Simulation summary

We ran DFT-PBE on a Ti dopant on a Na site in Bi1 Na1 [P4/mmm] (1 in 16) and found that its a is 3.501 Å, its unit-cell parameter c is 4.752 Å, its doped-site bond distance d$_{avg}$, averaged over the 12 nearest neighbours is 3.320 Å and its relative change in mean atomic volume is 0.222 %.

When a neutral Hg vacancy (site 1 of 2) in ordered Hg$_{0.5}$Zn$_{0.5}$S [R3m] (32-atom cell, from the pure elements) is calculated with MACE-MPA-0 (machine-learned potential), the formation energy is 1.5 eV.

We ran DFT-PBEsol on the Te1 Zn1 (110) surface [F$\bar{4}$3m] (17.5 Å film) (remark: doubtful: it includes the strain energy of another functional's geometry) and found that its surface formation energy is 0.3 J/m2. In the lab, it shows a surface energy of 0.56 J/m² ((110) face, fracture energy, fracture experiments).

When a neutral S vacancy (site 2 of 4) in Ge1 S4 Sb2 [R3m] (28-atom cell) is calculated with HSEsol, the calculated largest gap near E$_F$ is 0.509 eV and the calculated electronic gap between occupied and empty levels is 0.509 eV.